| formula | symmetry | method | result |
|---|---|---|---|
| Sr5OSe4 | #79 | r²SCAN+rVV10 | formation energy per atom -2.4 eV per atom |
| HgPoI | #12 | r²SCAN+rVV10 | electron band mass 0.14 m₀ |
| Pr4Mn2As5 | #164 | DFT (r2SCAN) | elastic shear modulus 47.7 GPa; tensile modulus 118 GPa; lateral contraction ratio ν 0.23; theoretical density 6.24 g/cm³; bulk modulus B 73.0 GPa; AU 0.53 |
| LaMgFe2O6 | #1 | r²SCAN+U shifted to the HSE06 gap | 589 nm refractive index along an indicatrix axis inclined at 31° to b 1.77; refractive index at 589 nm in a direction 31° from the a axis 2.03; n (λ = 589 nm, E at 37° to c) 2.14 |
| CaV3O(PO4)3 | #4 | hybrid DFT (HSE06) | theoretical minimum direct band gap 2.37 eV |
| K2CaZr(C2O4)4·8H2O | #82 | r²SCAN+rVV10 | electric field gradient (EFG) Vzz at calcium nuclei 0.76 ×10²¹ V/m²; asymmetry parameter η of the Ca EFG tensor 0.00; abs(CQ) for Ca 0.748 MHz; highest pure quadrupole resonance frequency of calcium 0.160 MHz; electric field gradient (EFG) Vzz at zirconium nuclei -1.33 ×10²¹ V/m²; asymmetry parameter η of the Zr EFG tensor 0.00 |
| KY2CuS4 | #63 | DFT (r2SCAN) | elastic shear modulus 34.7 GPa; tensile modulus 86.8 GPa; lateral contraction ratio ν 0.25; theoretical density 3.73 g/cm³; bulk modulus B 57.4 GPa; AU 0.29 |
| Suzuki-type Li6VCl8 | - | r²SCAN+U shifted to the HSE06 gap | refractive index extrapolated to infinite wavelength 1.71; optical dielectric constant 2.94; index of refraction at 589 nm 1.73; Abbe value 53; energy at which direct absorption first reaches 1 per micrometre 5.66 eV; theoretical absorption onset relative to the band gap 1.14 eV |
| Rb3TlIn2O6 | #12 | DFT (r2SCAN) | minimum In–O interatomic distance 2.24 Å; minimum Tl–O interatomic distance 2.32 Å; minimum Rb–O interatomic distance 2.80 Å |
| Tl2Zr2SnSe6 | C2/m | r²SCAN+rVV10 | VB1–VB2 splitting 0.25 eV |
| Sc12Fe6Al | #204 | DFT (r2SCAN) | average QTAIM charge of Sc 1.19 e; average QTAIM charge of Fe -1.89 e; average QTAIM charge of Al -2.93 e |
| PdSeO3 | #12 | r²SCAN+rVV10 | in-plane me* 0.85 m₀; electron DOS effective mass 2.0 m₀; effective conduction band density of states (300 K) 6.9e+19 cm⁻³; splitting between the lowest and second-lowest conduction bands 1.35 eV; valence-band hole effective mass 2.1 m₀; in-plane hole mass 1.4 m₀ |